1. monoclinic HfO2 [P21/c], Sc on Hf's site next to Sc on Hf's site, charge -1, spin 1/2, about C1 symmetry, nucleus: Sc with 7 O at 2.06 to 2.26 Å, part of the defect, 2.14 Å from the atom with the most spin: HSE (remark: this charge is never the stable one) net unpaired spin inside the atomic Voronoi polyhedron -0.011 electrons, net s-electron spin within the atom's projector augmented-wave sphere -0.001 electrons, site-projected net spin of p character (PAW sphere) -0.002 electrons, atomic d spin population ρ<sub>d</sub> (PAW sphere) -0.012 electrons
2. 4H-silicon carbide [P6<sub>3</sub>mc], substitutional Ca on the Si site, 4H polytype, charge -1, spin 1/2, on the quasi-cubic site of Si, about Cs symmetry, nucleus: Si with 4 C at 1.87 to 1.89 Å, 3.21 Å from the atom with the most spin: PBEsol on HSE06 geometries net unpaired spin inside the atomic Voronoi polyhedron 0.001 electrons